DFT results

| compound | theory | remark | result |
|---|---|---|---|
| O vacancy occupied by a single H atom in amorphous In-Ga-Zn-O (In:Ga:Zn = 10:1:1) | hybrid DFT (HSE06) | a learned potential made the glass; not checked against measurements | site-to-site variation (standard deviation) of the reaction energy per H, vacancy (q = 0) filled from H2 gas to give the filled vacancy (q = +1), Fermi level at CBM 0.34 eV; site-to-site variation (standard deviation) of the reaction energy per H, vacancy (q = +2) filled from H2 gas to give the filled vacancy (q = +1), Fermi level at CBM 0.35 eV |
| two-H O-vacancy complex in a-InGaZnO4 cooled at 3×10¹² K s⁻¹ | hybrid DFT (HSE06) | a learned potential made the glass; not checked against measurements | site-to-site variation (standard deviation) of the reaction energy per H, vacancy (q = 0) filled from H2 gas to give the filled vacancy (q = 0), Fermi level at CBM 0.24 eV; site-to-site variation (standard deviation) of the reaction energy per H, vacancy (q = +2) filled from H2 gas to give the filled vacancy (q = 0), Fermi level at CBM 0.41 eV |
| O vacancy occupied by two H in amorphous In-Ga-Zn oxide with In:Ga:Zn = 1:1:4 | DD-PBE0 | a learned potential made the glass; not checked against measurements | site-to-site variation (standard deviation) of the reaction energy per H, vacancy (q = 0) filled from H2 gas to give the filled vacancy (q = 0), Fermi level at CBM 0.22 eV; site-to-site variation (standard deviation) of the reaction energy per H, vacancy (q = +2) filled from H2 gas to give the filled vacancy (q = 0), Fermi level at CBM 0.19 eV |
| O vacancy occupied by two H in amorphous In-Zn oxide with In:Zn = 1:3 | hybrid DFT (HSE06) | a learned potential made the glass; not checked against measurements | site-to-site variation (standard deviation) of the reaction energy per H, vacancy (q = 0) filled from H2 gas to give the filled vacancy (q = 0), Fermi level at CBM 0.24 eV; site-to-site variation (standard deviation) of the reaction energy per H, vacancy (q = +2) filled from H2 gas to give the filled vacancy (q = 0), Fermi level at CBM 0.34 eV |
| O vacancy occupied by two H in amorphous In-Ga-Zn oxide with In:Ga:Zn = 1:2:1 | DFT (r2SCAN) | a learned potential made the glass; not checked against measurements | site-to-site variation (standard deviation) of the reaction energy per H, vacancy (q = 0) filled from H2 gas to give the filled vacancy (q = 0), Fermi level at CBM 0.14 eV; site-to-site variation (standard deviation) of the reaction energy per H, vacancy (q = +2) filled from H2 gas to give the filled vacancy (q = 0), Fermi level at CBM 0.27 eV |
| V_O+2H complex in a-Ga2O3 | HSE06 (relaxed in HSE06) | a learned potential made the glass; not checked against measurements | site-to-site variation (standard deviation) of the reaction energy per H, vacancy (q = 0) filled from H2 gas to give the filled vacancy (q = 0), Fermi level at CBM 0.07 eV; site-to-site variation (standard deviation) of the reaction energy per H, vacancy (q = +2) filled from H2 gas to give the filled vacancy (q = 0), Fermi level at CBM 0.40 eV |
| O vacancy occupied by two H in amorphous In-Ga-Zn oxide with In:Ga:Zn = 1:1:2 | HISS | a learned potential made the glass; not checked against measurements | site-to-site variation (standard deviation) of the reaction energy per H, vacancy (q = 0) filled from H2 gas to give the filled vacancy (q = 0), Fermi level at CBM 0.25 eV; site-to-site variation (standard deviation) of the reaction energy per H, vacancy (q = +2) filled from H2 gas to give the filled vacancy (q = 0), Fermi level at CBM 0.30 eV |
| O vacancy occupied by a single H atom in amorphous In-Ga-Zn-O (In:Ga:Zn = 1:4:1) | DD-PBE0 | a learned potential made the glass; not checked against measurements | site-to-site variation (standard deviation) of the reaction energy per H, vacancy (q = 0) filled from H2 gas to give the filled vacancy (q = +1), Fermi level at CBM 0.40 eV; site-to-site variation (standard deviation) of the reaction energy per H, vacancy (q = +2) filled from H2 gas to give the filled vacancy (q = +1), Fermi level at CBM 0.42 eV |